Simulation summary

With r2SCAN meta-GGA, we obtain for SnSi2Ge3 (P3m1) (-0.5% biaxial strain in the (0001) plane) an out-of-plane strain normal to (0001) of 0.187 %.

Calculations on rhombohedral TaNbW$_5$Mo (R3m) ((0001) in-plane biaxial strain of +0.8%) with r2SCAN meta-GGA yield an out-of-plane strain normal to (0001) of -0.702 %.

With DFT (PBEsol), we obtain for trigonal Ga$_3$AlAs$_4$ (P3m1) ((0001) in-plane biaxial strain of +0.5%) an out-of-plane strain normal to (0001) of -0.217 %.

Calculations on pyrophanite (MnTiO$_3$) (R$\bar{3}$) ((0001) in-plane biaxial strain of -4.5%) with DFT (PBEsol) yield an out-of-plane strain normal to (0001) of 4.218 %.

With DFT (PBE), we obtain for rhombohedral RuCoNi$_2$Al$_4$ (R$\bar{3}$m) ((0001) in-plane biaxial strain of -0.8%) an out-of-plane strain normal to (0001) of 0.458 %.

Calculations on wurtzite InN ((0001) in-plane biaxial strain of -2.25%) with DFT (PBEsol) yield an out-of-plane strain normal to (0001) of 1.760 %.

With PBE+D3(BJ), we obtain for NiO2 (R-3m) (+1.2% biaxial strain in the (0001) plane) an out-of-plane strain normal to (0001) of -0.664 %.

With DFT (PBE), we obtain for FeNiTi2O6 (R3) (+1% biaxial strain in the (0001) plane) an out-of-plane strain normal to (0001) of -0.927 %.

Calculations on rhombohedral Cd$_2$SSe (R3m) ((0001) in-plane biaxial strain of +2%) with DFT (PBEsol) yield an out-of-plane strain normal to (0001) of -1.762 %.

With r2SCAN meta-GGA, we obtain for trigonal Pb$_2$SbBr (P3m1) ((0001) in-plane biaxial strain of +1.5%) an out-of-plane strain normal to (0001) of -1.956 %.

With DFT (PBE), we obtain for rhombohedral W$_6$Cr$_7$ (R$\bar{3}$m) ((0001) in-plane biaxial strain of -0.75%) an out-of-plane strain normal to (0001) of 0.631 %.

Calculations on trigonal TaWSi$_2$C$_4$ (P3m1) ((0001) in-plane biaxial strain of -2.4%) with r2SCAN meta-GGA yield an out-of-plane strain normal to (0001) of 1.385 %.

Calculations on trigonal Ge$_2$InGaTe$_5$ (P3m1) ((0001) in-plane biaxial strain of +1%) with rev-vdW-DF2 yield an out-of-plane strain normal to (0001) of -1.199 %.

Calculations on GaAl3N4 (P3m1) (+3% biaxial strain in the (0001) plane) with DFT (PBEsol) yield an out-of-plane strain normal to (0001) of -1.763 %.

With DFT (PBEsol), we obtain for rhombohedral Ge$_9$Si (R3m) ((0001) in-plane biaxial strain of -1%) an out-of-plane strain normal to (0001) of 0.365 %.

With rev-vdW-DF2, we obtain for PbSiSe3 (R3m) (-1.6% biaxial strain in the (0001) plane) an out-of-plane strain normal to (0001) of 1.647 %.

With DFT (PBE), we obtain for Hf3P2S3 (P-62m) (-3% biaxial strain in the (0001) plane) an out-of-plane strain normal to (0001) of 1.574 %.

With DFT (PBEsol), we obtain for hexagonal In$_2$GaAlO$_6$ (P$\bar{6}$m2) ((0001) in-plane biaxial strain of -2.25%) an out-of-plane strain normal to (0001) of 1.990 %.

Calculations on trigonal In$_3$NPAs (P3m1) ((0001) in-plane biaxial strain of +3%) with DFT (PBE) yield an out-of-plane strain normal to (0001) of -1.825 %.

With PBE+D3(BJ), we obtain for trigonal PtS$_2$ (P$\bar{3}$m1) ((0001) in-plane biaxial strain of -0.8%) (remark: doubtful) an out-of-plane strain normal to (0001) of 1.469 %.

Calculations on hexagonal Cu$_3$Ge (P$\bar{6}$m2) ((0001) in-plane biaxial strain of -1.5%) with DFT (PBEsol) yield an out-of-plane strain normal to (0001) of 1.177 %.

With DFT (PBEsol), we obtain for Pd3Ni3GeSi2 (P-6) (-1% biaxial strain in the (0001) plane) an out-of-plane strain normal to (0001) of 1.621 %.

With PBE+D3(BJ), we obtain for In2Ga2Se3Te (P3m1) (+0.5% biaxial strain in the (0001) plane) an out-of-plane strain normal to (0001) of -0.287 %.

Calculations on rhombohedral B$_2$NP (R3m) ((0001) in-plane biaxial strain of -0.75%) with DFT (PBE) yield an out-of-plane strain normal to (0001) of 0.180 %.